Simulation summary

SrCuPS4 [I-4] | r2SCAN+rVV10 | EFG Vzz (Sr): 5.51 ×10²¹ V/m² | η of the EFG at Sr: 0.00 | absolute value of the nuclear quadrupole coupling constant of strontium: 40.6 MHz | Sr NQR frequency ν_NQR (highest line): 6.77 MHz | EFG Vzz (Cu): 1.94 ×10²¹ V/m² | η of the EFG at Cu: 0.00